formula, symmetry, method, formation energy per atom [eV/atom]
LaNi6Ge4, P-6m2, r2SCAN, -0.43
Ag₃As₂O₇, #113, r2SCAN, -0.75
Cd₁₅ZnSe₁₅S₁₇, #146, r2SCAN, -0.46
Pd₁₁Ag₂₄I, #8, r2SCAN, -0.03
KAsTe, #166, r2SCAN, -0.70
NaSnP, P63mc, r2SCAN+rVV10, -0.40
CsMn₆Ge₂, #123, r2SCAN, -0.06
Cs₂GeTeSe₂, #12, r2SCAN+rVV10, -0.97
GaSnI₄, #12, r2SCAN, -0.55
RhZnSb, #225, r2SCAN+rVV10, -0.39
CuGeO3, C2/m, r2SCAN+U, -1.44
SrPoO3, R-3, r2SCAN, -1.97
TaNbAu, #129, PBEsol, -0.13
Hf₃C₂Te, #194, r2SCAN, -0.97
epsilon1-copper germanide, #59, r2SCAN, 0.01
Li₄CoFe₃O₈, #51, r2SCAN+U, -1.82
La₁₆In₁₄SnRuO₄₈, #2, r2SCANh, -2.79
YbPtInGa, #62, r2SCAN, -0.85
Fe₅AlSi₄, #123, r2SCAN, -0.28
Ni₁₁CuSn₂Te₄, #99, r2SCAN, -0.14
BeV₂O₆, #15, r2SCAN+U, -2.46
SrPb₅Cu₂S₇, #1, r2SCAN, -0.79
CsHfZrTi4GaSi9Te2, Pmmm, r2SCAN+rVV10, -0.69
Bi₄Te₅S, #8, vdW-DF-cx, -0.23
CaCdFeAlO₅, #19, r2SCAN, -2.38
NiCu₄Be₄Tl, #129, r2SCAN, -0.09
Ca2NiV2O9, P-1, r2SCAN+U, -2.39
BiNb₃O₁₀, #2, r2SCANh, -2.34
SnO(SO₄), #15, r2SCAN, -1.50
Sr₆La₆RhPd₂₄Zn₈, #221, r2SCAN, -0.74
Pt₆Cu₃H, #59, r2SCAN, -0.04
Li₂Ca₆Mg₃ZrS₁₂, #12, r2SCAN+rVV10, -2.08